Calculated properties

crystal, space group, case, experiment, functional, remark, result
UOs3B2, P6/mmm, -, -, DFT-PBEsol, -, average DOS within approximately ±0.4 eV of the Fermi level 0.786 states/eV per atom; spin polarization near EF 23.27 %; maximum site-projected spin moment 1.138 μB
Sc3Ru2Ni, P4/mmm, -, -, DFT-HSE06, -, calculated band-gap energy 0.00 eV
Bi6Sb4SeS, C2/m, -, -, DFT-PBEsol, -, polycrystalline transverse sound velocity 1.310 km s⁻¹; Debye temperature from elastic constants 142.6 K
MgZn3SeTe3, Pmm2, "neutral Te vacancy (next to 4 Zn), 32-atom cell, from the pure elements", -, DFT (LDA), doubtful: it includes the strain energy of another functional's geometry, formation energy E_f 3.54 eV
RbHS, R3m, "neutral interstitial S, 36-atom cell", -, DFT-HSE06, -, calculated max. energy gap near EF 3.904 eV; calculated energy gap between occupied and unoccupied states 3.904 eV
Cu2SnS3, Cmc21, -, -, r2SCAN+D3(BJ), doubtful: the gap is so narrow that the bands may be crossed or inverted, calculated band-gap energy 0.05 eV
Sc4InAlN6, P3m1, -, -, DFT-r2SCAN, -, calculated max. energy gap near EF 1.001 eV; calculated energy gap between occupied and unoccupied states 1.001 eV
NiAs-type PtSn, P63/mmc, "Zn substituting for Sn, 1 in 24", -, vdW-DF2, -, substitutional energy 0.03 eV
Pd2CuSn, P4/mmm, "In substituting for Sn, 1 in 8", -, DFT-HSE06, -, average DOS within approximately ±0.4 eV of the Fermi level 0.367 states/eV per atom
CuInS2(100), Pnma, 12.8 Å film, CuInS2 (I-42d): ionisation energy 5.05 eV, r2SCAN+D3(BJ), -, valence band maximum below the vacuum level 5.94 eV
ordered Zn0.25Mg0.75S, Fmm2, -, -, DFT-PBEsol, -, calculated band-gap energy 2.97 eV
NiAl, P-3m1, "In substituting for Al (next to 9 Al and 3 Ni), 1 in 27", -, TM, doubtful: it includes the strain energy of another functional's geometry, substitutional energy 1.23 eV